Computed values

With hybrid DFT (HSE06), we obtain for Sb on Zn's site in wurtzite ZnO (space group P63mc) (charge +2, spin 1/2, about C3v symmetry, nucleus: O with 1 Sb at 1.99 Å and 3 Zn at 2.09 Å, 1.99 Å from the atom with the most spin) (remark: this charge is never the stable one) an isotropic ¹⁷O HFCC of -115 MHz, an A_dip(¹⁷O) (A∥ = A_iso + 2A_dip) of -20.6 MHz, a ¹⁷O nuclear quadrupole coupling e²Qq/h of -3.93 MHz, an EFG asymmetry parameter η of 0.00, a ∫(ρ↑ − ρ↓) dV over the atom's Voronoi cell of 0.123 electrons and a net s-electron spin within the atom's projector augmented-wave sphere of 0.013 electrons. Calculations on C on O's site in alpha-Al2O3 (space group R-3c) (charge 0, spin 1, about C2 symmetry, nucleus: O with 4 Al at 1.85 to 1.98 Å, 2.72 Å from the atom with the most spin, mean of 2 alike) with hybrid DFT (HSE06) yield an isotropic ¹⁷O HFCC of -5.31 MHz, an A_dip(¹⁷O) (A∥ = A_iso + 2A_dip) of -2.68 MHz, a ¹⁷O nuclear quadrupole coupling e²Qq/h of 2.58 MHz, an EFG asymmetry parameter η of 0.33, a ∫(ρ↑ − ρ↓) dV over the atom's Voronoi cell of 0.030 electrons and a net s-electron spin within the atom's projector augmented-wave sphere of 0.001 electrons. Calculations on interstitial Na in alpha-quartz SiO2 (space group P3221) (charge 0, spin 1/2, about C1 symmetry, nucleus: O with 2 Si at 1.60 to 1.71 Å and 1 Na at 2.34 Å, 1.71 Å from the atom with the most spin) with hybrid DFT (HSE06) (remark: this charge is never the stable one) yield an isotropic ¹⁷O HFCC of -24.0 MHz, an A_dip(¹⁷O) (A∥ = A_iso + 2A_dip) of -2.67 MHz, a ¹⁷O nuclear quadrupole coupling e²Qq/h of -5.36 MHz, an EFG asymmetry parameter η of 0.64, a ∫(ρ↑ − ρ↓) dV over the atom's Voronoi cell of 0.021 electrons and a net s-electron spin within the atom's projector augmented-wave sphere of 0.003 electrons. Calculations on a Sn dopant on a Zr site in monoclinic zirconium(IV) oxide (space group P21/c) (charge +1, spin 1/2, about C1 symmetry, nucleus: O with 3 Zr at 2.04 to 2.18 Å, 2.87 Å from the atom with the most spin) with PBEsol on HSE06 geometries yield an isotropic ¹⁷O HFCC of -3.18 MHz, an A_dip(¹⁷O) (A∥ = A_iso + 2A_dip) of -9.21 MHz, a ¹⁷O nuclear quadrupole coupling e²Qq/h of -1.12 MHz and a ∫(ρ↑ − ρ↓) dV over the atom's Voronoi cell of 0.059 electrons. Calculations on a Mn dopant on a Hf site in m-hafnium(IV) oxide (charge +2, spin 5/2, about C1 symmetry, nucleus: O with 1 Mn at 1.88 Å and 3 Hf at 2.18 to 2.31 Å, 1.88 Å from the atom with the most spin) with r²SCAN on HSE06 geometries (remark: in a test radical the isotropic part was over 25% off the all-electron value) yield an isotropic ¹⁷O HFCC of 0.42 MHz and an A_dip(¹⁷O) (A∥ = A_iso + 2A_dip) of 2.00 MHz. Calculations on a vacant O site paired with an Al dopant on a Ti site in anatase titanium(IV) oxide (charge +2, spin 1/2, about C1 symmetry, nucleus: O with 3 Ti at 1.93 to 2.00 Å, 2.71 Å from the atom with the most spin) with r²SCAN on HSE06 geometries (remark: the defect's images may have set the spin's place; in a test radical the isotropic part was over 25% off the all-electron value) yield an isotropic ¹⁷O HFCC of -10.7 MHz and an A_dip(¹⁷O) (A∥ = A_iso + 2A_dip) of -8.05 MHz. With r²SCAN on HSE06 geometries, we obtain for a Zn antisite on the In site in indium gallium zinc oxide (space group P2/m) (Ga and Zn ordered in rows, charge +1, spin 1, on the In site with 6 O at a mean 2.19 Å, about Cs symmetry, nucleus: O with 2 Zn at 2.06 to 2.09 Å and 2 In at 2.19 to 2.24 Å, with the most spin, mean of 2 alike) (remark: in a test radical the isotropic part was over 25% off the all-electron value) an isotropic ¹⁷O HFCC of -20.9 MHz and an A_dip(¹⁷O) (A∥ = A_iso + 2A_dip) of -23.3 MHz.